DFT results

RbPaO3 [No. 221], without spin polarization
functional: r²SCAN+rVV10
computed least direct gap: 3.60 eV

barium pyroborate [No. 2]
functional: r²SCAN+rVV10
computed band gap: 4.6 eV

calcium thiocyanate [No. 113]
functional: r²SCAN, of the electrons alone, at long wavelengths
refractive index: 1.839
birefringence: 0.443

NaCdAs [No. 62]
functional: HSE06 hybrid DFT
net magnetic moment: 0.0 μB per atom

W2O5Cl2 [No. 35]
functional: r²SCAN+D4
net magnetic moment: 0.0 μB per atom

MgZnSe2 [No. 122]
functional: r²SCAN with spin-orbit coupling
valley splitting of the valence edge in r2SCAN: 0.000 meV

Li9Cr2F15 [No. 2]
functional: r²SCAN+U
remark: the magnetic order is undecided
largest atomic moment: 2.41 μB
magnetisation: 0.29 T
lead of parallel spins over the best other order: 0.0 meV per magnetic atom

Li5Al6H4 [No. 166]
functional: r²SCAN+rVV10, from the Fermi surface
mean plasma frequency: 5.67 eV

AgYF4 [No. 141], temperature: 300
functional: Boltzmann equation in PET-MAD, on a structure that the potential relaxed and DFT didn't
mean lattice thermal conductivity at 300 K by the Boltzmann equation in a learned potential: 2.53 W/(m K)
lattice thermal conductivity in its best direction at 300 K by the Boltzmann equation in a learned potential: 2.63 W/(m K)
lattice thermal conductivity in its worst direction at 300 K by the Boltzmann equation in a learned potential: 2.48 W/(m K)
ratio of the best direction's lattice thermal conductivity to the worst's at 300 K by the Boltzmann equation in a learned potential: 1.06
mean lattice thermal conductivity with one isotope of each element at 300 K by the Boltzmann equation in a learned potential: 2.53 W/(m K)
mean width of the phonons, as a share of their frequency, at 300 K by the Boltzmann equation in a learned potential: 5.9 %

Ti2TlC MAX phase
functional: r2SCAN meta-GGA
resistivity at 300 K: 12 μΩ cm

Rb2(N3)I [No. 127]
functional: r²SCAN+rVV10
lowest optical vibration at Γ: 53 cm⁻¹
highest vibration at Γ, with the longitudinal shift: 2129 cm⁻¹

Ca(OH)I [No. 156]
functional: r²SCAN+rVV10
formation energy: -2.0 eV per atom

Cs2Sn2BrCl5 [No. 7]
functional: HSE06 hybrid DFT
computed band gap: 3.3 eV

cesium triborate [No. 92]
functional: r2SCAN meta-GGA
electronic permittivity by r2SCAN: 2.23

copper silver selenide [No. 67]
functional: HSE06 hybrid DFT
computed band gap: 1.5 eV

lithium indium diselenide [No. 166]
functional: r²SCAN+rVV10
computed Kane energy of the transition across the least direct gap: 0.00 eV
computed height of the onset of absorption above the band gap: 1.02 eV

YbRhIn5 [No. 123]
functional: r2SCAN meta-GGA
resistivity at 300 K: 13 μΩ cm

rutile-type zirconia [No. 136]
functional: DFT (PBEsol)
remark: without LO-TO splitting
highest zone-center phonon frequency: 767 cm⁻¹
measured: ZrO2 (monoclinic, P21/c): highest zone-centre phonon 757 cm⁻¹ (highest Raman-active mode, Raman spectroscopy)

Lu2TeS2 [No. 71]
functional: r2SCAN meta-GGA
formation energy: -2.1 eV per atom

BaV2O6 [C2/m]
functional: r²SCAN+rVV10
volume: 13 Å³ per atom

VSiAs [No. 139]
functional: r2SCAN meta-GGA
formation energy: -0.3 eV per atom

BaPb2Sb2 [No. 160]
functional: r²SCAN+rVV10
formation energy: -0.6 eV per atom

CsHgScSe3 [Pnma]
functional: HSE06 hybrid DFT
computed least direct gap: 2.04 eV

BaTa2O2Cl8 [No. 104], without spin polarization
functional: r²SCAN+rVV10
volume: 26 Å³ per atom